Task: estimate the PBEsol result for tetragonal Zn2GaPN4 (space group I-4).
Answer: effective mass of electrons 0.29 mₑ